Computed values

We ran HSE12 on ordered Si0.75Ge0.25C (Cm, monoclinic) (Cm ordering, 38% unlike pairs) (remark: doubtful: it includes the strain energy of another functional's geometry) and found that its energy relative to the Cm order with 42% unlike pairs is -2.565 meV/atom.